{"formula": "wurtzite AlN with B on 4.17% of the cation sites", "case": "(0001) film at +2% biaxial strain, one quasi-random Al46B2N48 cell, single domain", "xc": "r²SCAN+rVV10", "remark": "not checked against measurements", "stress-form piezoelectric constant (e33) [C/m²]": 1.89, "stress-form piezoelectric constant (e31) [C/m²]": -0.46, "stress-form piezoelectric constant (e15) [C/m²]": -0.11, "e31,f [C/m²]": -1.07}
{"formula": "amorphous In-Ga-Zn oxide (In:Ga:Zn = 2:2:1)", "case": "O atom (bonded to 1 In, 1 Ga and 1 Zn; 2.65 Å from the defect) at interstitial H (charge -1; as H on metal; nearest metals In at 1.9 Å, In at 2.0 Å, In at 2.2 Å, Zn at 2.9 Å and Ga at 3.2 Å)", "xc": "HSE06 on r²SCAN geometries", "remark": "such values missed their lab check; a learned potential made the glass; usually not the lowest form at this charge", "electric quadrupole coupling constant C_Q of the O-17 nucleus [MHz]": 6.11}
{"formula": "gaseous PF3", "case": "name: phosphorus trifluoride", "xc": "PBE0-D3(BJ)//ωB97X-D3(BJ)", "first vertical ionization energy [eV]": 12.03}
{"formula": "amorphous HfO2 with 6.7 OH/nm²", "case": "reaction O-[C5H13O2Si]* + MoO2Cl2 → O-MoOCl2(O[C5H13O2Si])* at a full inhibitor layer of trimethoxy(propyl)silane (bound by Si(nPr)(OMe)3 + H* → SiC5H13O2* + CH4O; 2.5 per nm²), supercell area of 1.19 nm²", "xc": "r²SCAN+rVV10", "remark": "an unconfirmed saddle; one patch of a glass that a learned potential made", "d_short(Si-O) of the reacting pairs at the TS [Å]": 1.84, "longer of the two reacting Si-O distances at the TS [Å]": 1.87, "Mo–O distance of the forming or breaking bond in the activated complex [Å]": 1.94}